At the PBE level, YIn2Ga9N12 (P1, triclinic) (remark: doubtful) shows a hole effective mass mh* harmonically averaged over directions of 0.415 m₀.
At the LDA level, Au2SO4 (Fddd) (remark: doubtful) shows a hole effective mass mh* harmonically averaged over directions of 1.208 m₀.
According to rSCAN, Ga2AlAs3 (P3m1, trigonal) ((0001)-plane biaxial strain: -2.25%) has a hole effective mass mh* harmonically averaged over directions of 0.182 m₀.
According to GFN1-xTB (tight binding), 15R-SiC (R3m) (+1% uniaxial strain along [0001]) has a hole effective mass mh* harmonically averaged over directions of 0.996 m₀, an energy difference ΔE with respect to the unstrained lattice of 1.492 meV/atom and a uniaxial stress (+ tensile, − compressive) of 4.198 GPa. In the lab, unstrained SiC (phase not stated) shows a hole mass of 1 m_e.
At the PBE level, Ge2N2O (Cmc21, orthorhombic) ((100)-plane biaxial strain: -1%) shows a hole effective mass mh* harmonically averaged over directions of 1.737 m₀, an energy difference ΔE with respect to the unstrained lattice of 1.870 meV/atom and an average in-plane normal stress (+ tensile, − compressive) of -1.876 GPa.
At the GLLB-SC level, GaAlPAs (P3m1, trigonal) ((0001)-plane biaxial strain: -1%) shows a hole effective mass mh* harmonically averaged over directions of 0.251 m₀.
At the r2SCAN level, Zr3Ge3N8 (C2, monoclinic) (biaxially strained by +1% in the (100) plane, cell otherwise fixed) shows a hole effective mass mh* harmonically averaged over directions of 1.051 m₀, an energy difference ΔE with respect to the unstrained lattice of 2.153 meV/atom and an average in-plane normal stress (+ tensile, − compressive) of 3.080 GPa.
According to PBEsol, pyrochlore Lu2Zr2O7 (Fd-3m) has a hole effective mass mh* harmonically averaged over directions of 1.221 m₀, a G_VRH of 92.00 GPa, an isotropic Young's modulus in the Voigt–Reuss–Hill (VRH) scheme of 235.6 GPa, a C11 of 321.5 GPa and a C12 of 107.1 GPa.
According to rev-vdW-DF2, MnCl2 (C2/m, monoclinic) (+4.5% shear deformation between [010] and [100]) (remark: doubtful) has a hole effective mass mh* harmonically averaged over directions of 2.074 m₀.
At the PBEsol level, Sr2BiNbO6 (Pmm2, orthorhombic) (lattice parameters set to Ba2BiNbO6 values) (remark: doubtful) shows a hole effective mass mh* harmonically averaged over directions of 1.062 m₀.
According to PBEsol, SrPbTi2O6 (Pmm2, orthorhombic) (remark: doubtful: two programs disagree under PBEsol) has a hole effective mass mh* harmonically averaged over directions of 0.951 m₀.
At the r2SCAN+rVV10 level, Pb2Sc2Te5 (Cm, monoclinic) shows a hole effective mass mh* harmonically averaged over directions of 0.272 m₀.
At the PBE level, InAl5P6 (Cm, monoclinic) (uniaxially strained by -1% along [010]) shows a hole effective mass mh* harmonically averaged over directions of 0.408 m₀.
At the PBE level, Y2CdSe4 (P3m1, trigonal) (at 0.5 GPa) shows a hole effective mass mh* harmonically averaged over directions of 1.707 m₀.
According to PBE, Sc2PbHfO6 (R-3, rhombohedral) (at 3 GPa) has a hole effective mass mh* harmonically averaged over directions of 2.611 m₀.
According to PBEsol, AlGaAsN (I212121, orthorhombic) has a hole effective mass mh* harmonically averaged over directions of 1.674 m₀.
At the PBE level, CdZnGa4O8 (F-43m, cubic) (uniaxially strained by -2.4% along [110]) (remark: doubtful) shows a hole effective mass mh* harmonically averaged over directions of 1.905 m₀.
According to PBEsol, AsNbO4 (P-1, triclinic) (remark: doubtful) has a hole effective mass mh* harmonically averaged over directions of 1.946 m₀.
At the PBEsol level, 2H-MoTe2 (at 1.5 GPa) shows a hole effective mass mh* harmonically averaged over directions of 1.460 m₀.
According to PBEsol, Mg5SSe4 (R3m, rhombohedral) has a hole effective mass mh* harmonically averaged over directions of 0.599 m₀.
According to PBEsol, Li3N (P6/mmm, hexagonal) has a hole effective mass mh* harmonically averaged over directions of 1.348 m₀.
According to PBEsol, γ-Mg2SiO4 (remark: doubtful) has a hole effective mass mh* harmonically averaged over directions of 7.569 m₀.
At the PBE level, CuGaAsCl (I212121, orthorhombic) (at 8 GPa) shows a hole effective mass mh* harmonically averaged over directions of 0.427 m₀.
At the PBE+D3(BJ) level, PbCdI4 (R-3m, rhombohedral) shows a hole effective mass mh* harmonically averaged over directions of 0.914 m₀, a G_VRH of 7.21 GPa, an isotropic Young's modulus in the Voigt–Reuss–Hill (VRH) scheme of 18.72 GPa, a C11 of 30.68 GPa and a C12 of 13.48 GPa.